Calculated properties

Calculations on Si in Fd-3m ([110] tensile deformation with full transverse and shear relaxation) with r2SCAN meta-GGA yield a volume change (at 30% tensile strain) of 5.6 %, a volume change (at 31.2% tensile strain) of 5.3 % and a volume change (at 32.5% tensile strain) of 0.7 %.
Calculations on AlN in P6_3mc (wurtzite-type, sheared along [0001] on (11-20) with the remaining stresses relaxed to zero) with r2SCAN meta-GGA (remark: past the first instability in r2SCAN) yield a volume change (at 28% shear strain) of -1.7 %, a volume change (at 31.5% shear strain) of -2.9 % and a volume change (at 35% shear strain) of -11.5 %.